DFT results

ordered PbHf0.5Zr0.5O3 (R3m, #160), -1.2% (11-20) biaxial strain | DFT (PBE) | atomic volume 15 Å^3/atom